First-principles data

HSE06 run on zinc monoxide, arsenic incorporated on the oxygen sublattice (AsO), charge +1, spin 1, about C1 symmetry, nucleus: As with 4 Zn at 2.35 to 2.47 Å, part of the defect and with the most spin (remark: the isotropic part lacks core polarization; in a test radical the isotropic part was over 25% off the all-electron value) finished: isotropic ⁷⁵As hyperfine coupling a = -90.4 MHz, axial ⁷⁵As hyperfine coupling b (A∥ = a + 2b) = -111 MHz